First-principles data

| formula | space group | case | method | remark | result |
|---|---|---|---|---|---|
| orthorhombic Rh3AsP | I212121, No. 24 | - | r²SCAN | - | density of states N(E) averaged over approximately E_F ± 0.4 eV 0.502 states/eV per atom; highest zone-center phonon frequency of the computed cell 409.6 1/cm |
| CoRh2Ni3Zn6 | Immm | - | r²SCAN | - | density of states N(E) averaged over approximately E_F ± 0.4 eV 0.488 states/eV per atom; highest zone-center phonon frequency of the computed cell 269.1 1/cm; enthalpy of mixing ΔH_mix from the Fm-3m end members RhNiZn2 and CoNiZn2 4.577 meV per atom |
| tetragonal TaCo2Al3 | P4/mmm, No. 123 | - | HSE | - | density of states N(E) averaged over approximately E_F ± 0.4 eV 0.292 states/eV per atom; highest zone-center phonon frequency of the computed cell 421.8 1/cm |
| monoclinic Pt2CoNiCu2Al4 | Cm, No. 8 | - | r2SCAN+rVV10 | - | density of states N(E) averaged over approximately E_F ± 0.4 eV 0.541 states/eV per atom; enthalpy of mixing ΔH_mix from the P3m1 end members PtNiCuAl2 and PtCoCuAl2 0.515 meV per atom |
| LaPdIn2 | Fm-3m | - | MS1 | - | density of states N(E) averaged over approximately E_F ± 0.4 eV 0.471 states/eV per atom |
| V2CN | Amm2 | - | vdW-DF-cx | - | density of states N(E) averaged over approximately E_F ± 0.4 eV 0.461 states/eV per atom |
| monoclinic AlBiSe2 | C2/c, No. 15 | lattice fixed to that of AlBiS2 | r²SCAN | - | density of states N(E) averaged over approximately E_F ± 0.4 eV 0.107 states/eV per atom; highest zone-center phonon frequency of the computed cell 423.4 1/cm |
| Ta2MoWN4 | Amm2 | - | rMS-RPBEl | - | density of states N(E) averaged over approximately E_F ± 0.4 eV 0.392 states/eV per atom; enthalpy of mixing ΔH_mix from the P-6m2 end members Mo3WN4 and Ta3WN4 -1.345 meV per atom |
| monoclinic NbSe3S8 | C2, No. 5 | - | HSE06+D3(BJ) | - | density of states N(E) averaged over approximately E_F ± 0.4 eV 0.263 states/eV per atom |
| orthorhombic CuPS | Pnma, No. 62 | - | GGA-PBEsol | - | density of states N(E) averaged over approximately E_F ± 0.4 eV 0.124 states/eV per atom |
| LaAgAuSi2 | F222 | - | BLYP | - | density of states N(E) averaged over approximately E_F ± 0.4 eV 0.294 states/eV per atom; highest zone-center phonon frequency of the computed cell 386.2 1/cm |
| tetragonal Pd3PtNi4Ge2Si2 | I4mm, No. 107 | - | r2SCAN+rVV10 | - | density of states N(E) averaged over approximately E_F ± 0.4 eV 0.184 states/eV per atom; enthalpy of mixing ΔH_mix from the P4mm end members Pt2Ni2GeSi and Pd2Ni2GeSi -2.097 meV per atom |
| monoclinic La2LuY3Bi6 | C2/m, No. 12 | - | HSE | - | density of states N(E) averaged over approximately E_F ± 0.4 eV 0.106 states/eV per atom; enthalpy of mixing ΔH_mix from the R-3m end members LaYBi2 and LuYBi2 9.320 meV per atom |
| PtTeSe | P3m1 | - | WC | doubtful: it relaxed to a cell whose proportions differ from the given one's by over 8% | density of states N(E) averaged over approximately E_F ± 0.4 eV 0.354 states/eV per atom |
| monoclinic PdNb2S4Se2 | C2/m, No. 12 | - | r²SCAN | - | density of states N(E) averaged over approximately E_F ± 0.4 eV 0.158 states/eV per atom |
| tetragonal MoRu2IrAl2 | I4mm, No. 107 | - | DFT-LDA | - | density of states N(E) averaged over approximately E_F ± 0.4 eV 0.484 states/eV per atom |